DFT results

* bare Ru(0001), surface Ru atom (bonded to 9 Ru, and to C and W of the adsorbate; level with the adsorbate-free surface's top heavy atom; one of 2 alike) beside the adsorbed product of the step W(CO)6 → W(CO)5* + CO*, coverage 0.99 per nm²: PBEsol ΔSCF on r2SCAN+rVV10 geometries (remark: its lab check passed, but had no case like this; the product may have lower forms) binding energy of the Ru 3d5/2 photoemission line (zero at the Fermi level, calibrated using one measured line) 279.73 eV, ruthenium 3d5/2 core-electron binding energy shift (ΔCEBE) from the same level in the substrate -0.26 eV